First-principles data

crystal  symmetry  theory  result
Sc6SiSe5  No. 12  DFT (r2SCAN)  R(450 nm) 28 %; R(550 nm) 27 %; R(633 nm) 21 %; R(650 nm) 21 %
WCrMnO6  No. 2  r²SCAN+U  W–O nearest-neighbor distance 1.86 Å; Mn–O nearest-neighbor distance 1.95 Å; Cr–O nearest-neighbor distance 1.96 Å